Crystal	Case	Theory	Remark	Core-level In 3d binding-energy shift (relative to its element's mean in the defect-free film) [eV]
a-InGaZnO4 (low density, 5.24 g/cc)	In atom (neighbours O at 2.10, 2.15, 2.18, 2.26 and 2.30 Å; H at 1.86 Å; nearest metal Ga at 3.00 Å; 1.86 Å from the defect) at interstitial H (charge -1; as H on metal; nearest metals In at 1.9 Å, In at 2.1 Å, Ga at 3.1 Å, Ga at 3.1 Å and Zn at 3.4 Å)	LAK ΔSCF on r2SCAN geometries	not checked against measurements; a learned potential made the glass; usually not the lowest form at this charge; without the cell's charged background, about 0.2 eV higher per unit of positive charge	-0.58